DFT results

compound, system, theory, remark, EB(Ni 2p3/2) − EB(substrate Ni 2p3/2) [eV]
"bare (010) surface of NiSi (space group Pnma, b < a and b < c)", "surface Ni atom (bonded to 4 Si, and to I and Ti of the adsorbate; 0.2 Å above the adsorbate-free surface's top heavy atom) beside intact adsorbed TiI4, adsorption density 0.89 nm⁻²", RPBE ΔSCF on r2SCAN+rVV10 geometries, "its lab check passed, but had no case like this; the thin slab distorts; the surface is metastable, as it has a lower form; partly dissociated, with a bond stretched by over 18%; at best metastable, as a reacted form is lower", -0.61